| compound | space group | system | functional | remark | result |
|---|---|---|---|---|---|
| Mg2AgSn2 | I41/amd | (001) surface, 10.5 Å film | DFT-PBEsol | - | DOS near EF (about ±0.2 eV) 0.397 states/eV per atom |
| B2 CoFe | - | (110) slab, 11.9 Å film | WC | - | DOS near EF (about ±0.2 eV) 0.656 states/eV per atom; largest on-site spin moment 2.829 μ_B |
| BaSn3 | P6_3/mmc | (0001) slab, 10.8 Å film | PBE+D3(BJ) | doubtful | DOS near EF (about ±0.2 eV) 0.326 states/eV per atom |
| TaV | Cmmm | (100) slab, 4.8 Å film | DFT (LDA) | - | DOS near EF (about ±0.2 eV) 1.010 states/eV per atom |
| Ge5C | P3m1 | - | DFT (LDA) | - | DOS near EF (about ±0.2 eV) 0.091 states/eV per atom |
| Se4SnZr | P2/m | - | PBE+D3(BJ) | - | DOS near EF (about ±0.2 eV) 0.231 states/eV per atom |
| Cu3Ni | Pm-3m | (111) surface, 6.1 Å film | DFT (r2SCAN) | doubtful | DOS near EF (about ±0.2 eV) 0.447 states/eV per atom |
| Zr | Fm-3m | (111) slab, 12.9 Å film | DFT (r2SCAN) | - | DOS near EF (about ±0.2 eV) 1.393 states/eV per atom |
| hexagonal close-packed Pb | - | - | DFT-PBE | - | DOS near EF (about ±0.2 eV) 0.568 states/eV per atom; mean Fermi velocity ⟨vF⟩ 11.16 10⁵ m/s |
| O4TiW | Cmmm | (010) slab, 10.4 Å film | DFT-PBE | - | DOS near EF (about ±0.2 eV) 0.712 states/eV per atom |
| fcc Rh | - | - | LDA (VWN) | - | DOS near EF (about ±0.2 eV) 1.261 states/eV per atom; mean Fermi velocity ⟨vF⟩ 6.257 10⁵ m/s |
| CrPtTe2 | P-3m1 | (11-20) slab, 6.2 Å film | DFT (LDA) | - | DOS near EF (about ±0.2 eV) 0.687 states/eV per atom; largest on-site spin moment 3.050 μ_B |